DFT results

HSE06 ΔSCF on r2SCAN geometries predicts that Ba on Hf's site next to Zr on Hf's site in monoclinic HfO2 [P21/c] (charge -2, atom: O with 1 Zr at 1.93 Å, 1 Hf at 2.05 Å and 1 Ba at 2.40 Å, 1.9 Å from the defect) (remark: such values missed their lab check) has a core-level O 1s binding-energy shift (relative to the same site in the perfect crystal) of -1.07 eV and a core-level O 1s binding-energy shift (relative to the mean over O's sites in the perfect crystal) of -1.33 eV.
r2SCAN ΔSCF predicts that an O atom (neighbours Ga at 1.89 Å (which has 5 O), Zn at 2.07 Å (4 O), In at 2.13 Å (5 O); 2.5 Å from the defect) at interstitial H (charge -1; as H on metal; nearest metals In at 1.8 Å, Ga at 1.9 Å, Zn at 2.5 Å, Zn at 3.2 Å and In at 3.3 Å) in amorphous phase of In-Ga-Zn-O with 2:1:3 cation stoichiometry (remark: not checked against measurements; a learned potential made the glass; usually not the lowest form at this charge; includes a lasting rearrangement of the glass; without the cell's charged background, about 0.2 eV higher per unit of positive charge) has a core-level O 1s binding-energy shift (relative to its element's mean in the defect-free film) of -0.82 eV.
HSE06 ΔSCF predicts that an O atom (bonded to 1 Zr at 1.90 Å and 1 Hf at 1.96 Å with an angle of 155°; 3.6 Å from the defect's centre; 1.3 Å into the amorphous Hf0.5Zr0.5O2 from the interface) at an O vacancy (charge 0; 2.7 Å into the amorphous Hf0.5Zr0.5O2 from the interface) in a stack of a-Hf0.5Zr0.5O2 on a-SiO2 (remark: atoms' shifts narrowly missed their lab check; one small model of the interface) has a core-level O 1s binding-energy shift (relative to the mean line inside the amorphous Hf0.5Zr0.5O2 without the defect) of -0.26 eV.
LAK ΔSCF on r2SCAN geometries gives an O atom (of a hydroxyl; neighbours Ga at 1.82 Å (which has 4 O), Ga at 2.05 Å (6 O); H at 0.980 Å; 0.98 Å from the defect) at interstitial H (charge -1; as a hydroxyl; nearest metals Ga at 2.3 Å, Ga at 2.6 Å, In at 2.7 Å, Ga at 2.8 Å and Ga at 3.1 Å) in amorphous In-Ga oxide (In:Ga = 1:5) (remark: a learned potential made the glass; metals trap two of the electrons, and in HSE06 such forms are almost never as stable as charge +1; without the cell's charged background, about 0.2 eV higher per unit of positive charge) a core-level O 1s binding-energy shift (relative to its element's mean in the defect-free film) of 1.79 eV.